compound & space group & case & functional & remark & result \\
\hline
PbTiO3/PbHfO3 on NdScO3(001) & - & - & a dielectric-dependent hybrid + SOC & this method failed a lab check: barrier for electrons & conduction-band offset (PbHfO$_{3}$ minus PbTiO$_{3}$) 0.508 eV \\
Al0.375Ga0.625As0.5625Sb0.4375–Al0.625In0.375As heterointerface, strained to Al0.625In0.375As (001) & - & - & HSE06 + SOC & - & conduction-band offset (Al0.625In0.375As minus Al0.375Ga0.625As0.5625Sb0.4375) -0.129 eV; valence-band offset (Al0.375Ga0.625As0.5625Sb0.4375 minus Al0.625In0.375As) 0.580 eV; calculated band gap of Al$_{0.375}$Ga$_{0.625}$As$_{0.5625}$Sb$_{0.4375}$ 1.28 eV; calculated band gap of Al0.625In0.375As 1.73 eV \\
trigonal La$_{2}$O$_{2}$Se(0001)/monoclinic CaGa$_{4}$O$_{7}$(110) stack & - & - & r2SCAN+rVV10 with HSE06 band edges & - & valence-band offset (La$_{2}$O$_{2}$Se minus CaGa$_{4}$O$_{7}$) 2.09 eV; conduction-band offset (La$_{2}$O$_{2}$Se minus CaGa$_{4}$O$_{7}$) 0.861 eV \\
Fm-3m NbN(100) on Fm-3m BaS(100), fit 2 & - & - & r2SCAN+rVV10 & - & minimum interfacial distance 2.81 Å; potential step due to the interface dipole 0.921 eV \\
P-4m2 AlInAs2(112) [zincblende (110)] on I4mm BaSrTi2O6(100) [perovskite (110)] & - & - & r2SCAN+rVV10 & - & interface separation energy 1.29 J/m2; minimum interfacial distance 1.80 Å; potential step due to the interface dipole 1.27 eV \\
4H SiC(10-10)/orthorhombic RuP$_{2}$(001) & - & - & r2SCAN+rVV10 & - & interface separation energy 3.43 J/m2; minimum interfacial distance 1.82 Å; potential step due to the interface dipole -0.0527 eV \\
trigonal Sc$_{2}$C(01-11)/tetragonal BaS$_{3}$(100) & - & - & r2SCAN+rVV10 & - & minimum interfacial distance 1.79 Å; potential step due to the interface dipole -1.42 eV \\
PtTe$_{2}$/GaSe heterobilayer & - & - & r2SCAN+rVV10 with HSE06 band edges & - & conduction-band offset (PtTe$_{2}$ minus GaSe) -0.548 eV \\
hexagonal Mg(0001)/cubic Fe$_{3}$Al(111) & - & - & r2SCAN+rVV10 & - & interface separation energy 2.34 J/m2; minimum interfacial distance 2.58 Å; interfacial contact potential 0.0573 eV \\
film of In(101) on orthorhombic perovskite-type LaInO$_{3}$(100) & - & - & r2SCAN+rVV10 & this method failed a lab check: a work of adhesion's change between two substrates & work of interfacial separation per unit area 1.00 J/m2; interfacial work of adhesion (bounded above by 2γ of the metal) 0.998 J/m2; contact angle θ 21.3 ° \\
two-layer Ta$_{3}$SeI$_{7}$ & - & - & r2SCAN+rVV10 & this method failed a lab check: normal stiffness & interlayer normal stiffness 51.0 GPa/nm \\
cubic CoAl$_{2}$O$_{4}$(111)/hexagonal WS$_{2}$(0001) & - & - & r2SCAN+rVV10 & - & minimum interfacial distance 2.62 Å; potential step due to the interface dipole 0.454 eV \\
Si0.875Ge0.125/Si0.90625Sn0.09375 on Si0.75Ge0.25(110) & - & - & HSE06 + SOC & - & valence-band offset (Si$_{0.875}$Ge$_{0.125}$ minus Si$_{0.90625}$Sn$_{0.09375}$) -0.224 eV; calculated band gap of Si$_{0.875}$Ge$_{0.125}$ 1.05 eV \\
Pm-3n Mo3Ge(100) on Fm-3m TiN(100) & - & - & r2SCAN+rVV10 & - & interface separation energy 2.50 J/m2; minimum interfacial distance 2.05 Å; interfacial contact potential 1.14 eV \\
Fm-3m Ag(100) on P63mc AlN(10-10) & - & - & r2SCAN+rVV10 & this method failed a lab check: work of separation & interface separation energy 1.47 J/m2 \\
tetragonal LaOF(001)/hexagonal WSe$_{2}$(0001) stack & - & - & r2SCAN+rVV10 with HSE06 band edges & - & valence-band offset (LaOF minus WSe$_{2}$) -1.29 eV; conduction-band offset (LaOF minus WSe$_{2}$) 3.68 eV \\
film of Ta(110) on orthorhombic perovskite-type LaScO$_{3}$(100) & - & - & r2SCAN+rVV10 & this method failed a lab check: a work of adhesion's change between two substrates & work of interfacial separation per unit area 2.13 J/m2; interfacial work of adhesion (bounded above by 2γ of the metal) 2.13 J/m2; contact angle θ 105 ° \\
Pm-3m TiRu(110) on Fm-3m Ir2P(110) & - & - & r2SCAN+rVV10 & - & interface separation energy 4.80 J/m2; minimum interfacial distance 2.44 Å; interfacial contact potential -0.683 eV \\
Fd-3m Bi2Ru2O7(111) on P63/mmc BN(0001) & - & - & r2SCAN+rVV10 with HSE06 band edges & this method failed a lab check: a barrier's change between two metals on one substrate & electron Schottky barrier 2.27 eV; hole Schottky barrier 3.25 eV \\
rhombohedral La$_{2}$ZnNiO$_{6}$ (21-31) & R-3 & ISPIN = 1 & r2SCAN+U & may be polar & surface energy σ 1.7 J/m2 \\
trigonal PtSe$_{2}$(0001)/orthorhombic AlGaN$_{2}$(110) [wurtzite (10-10)] & - & - & r2SCAN+rVV10 & - & minimum interfacial distance 2.56 Å; potential step due to the interface dipole -0.0347 eV \\
film of Ir(001) on rock salt-type BaO(001) & - & - & r2SCAN+rVV10 & - & interlayer distance at the interface 2.21 Å \\
orthorhombic K$_{2}$SO$_{4}$(001)/tetragonal SnO$_{2}$(101) stack, fit 2 & - & - & r2SCAN+rVV10 with HSE06 band edges & - & valence-band offset (K$_{2}$SO$_{4}$ minus SnO$_{2}$) -0.165 eV; conduction-band offset (K$_{2}$SO$_{4}$ minus SnO$_{2}$) 4.56 eV \\
CaLaGa3 & Cmcm & - & r2SCAN & - & cell volume per atom 25 Å³/atom \\